DFT results

KCN (space group P4₁) by r²SCAN → calculated band gap 0.00 eV